First-principles data

Al(N(CH₃)₂)Cl₂ adsorbed on Al-terminated Ni₂Al₃(10-11) was studied in RPBE//rev-vdW-DF2 (remark: the same calculation in rev-vdW-DF2 missed its lab check on binding energies), where its harmonic free energy of adsorption at 10 Pa (200 °C) equals -0.35 eV, its harmonic free energy of adsorption at 10 Pa (300 °C) equals -0.07 eV and its harmonic free energy of adsorption at 10 Pa (400 °C) equals 0.22 eV. Within rev-vdW-DF2, CH₃NC(CH₃)NCH₂ on the (001) face of Al/Cu-terminated η2-CuAl in the b < c < a setting (remark: this method missed its lab check on binding energies) is found to have a harmonic free energy of adsorption at 10 Pa (200 °C) of -2.08 eV, a harmonic free energy of adsorption at 10 Pa (300 °C) of -1.76 eV and a harmonic free energy of adsorption at 10 Pa (400 °C) of -1.45 eV. CF₂CCHC(CF₂)OH on Al/Cu-terminated θ-CuAl₂(101) was studied in RPBE//rev-vdW-DF2 (remark: the same calculation in rev-vdW-DF2 missed its lab check on binding energies), where its harmonic free energy of adsorption at 10 Pa (200 °C) equals 0.60 eV, its harmonic free energy of adsorption at 10 Pa (300 °C) equals 0.91 eV and its harmonic free energy of adsorption at 10 Pa (400 °C) equals 1.22 eV. Within optB88-vdW//rev-vdW-DF2, Hhfac adsorbed on Ir(100) (Hhfac: hexafluoroacetylacetone (enol)) (remark: the same calculation in rev-vdW-DF2 missed its lab check on binding energies) is found to have a harmonic free energy of adsorption at 10 Pa (200 °C) of -0.91 eV, a harmonic free energy of adsorption at 10 Pa (300 °C) of -0.59 eV and a harmonic free energy of adsorption at 10 Pa (400 °C) of -0.28 eV. Within RPBE//rev-vdW-DF2, CH3C(CH2)NH2 adsorbed on Al-terminated NiAl(100) (remark: the same calculation in rev-vdW-DF2 missed its lab check on binding energies) is found to have a harmonic free energy of adsorption at 10 Pa (200 °C) of -0.15 eV, a harmonic free energy of adsorption at 10 Pa (300 °C) of 0.14 eV and a harmonic free energy of adsorption at 10 Pa (400 °C) of 0.44 eV.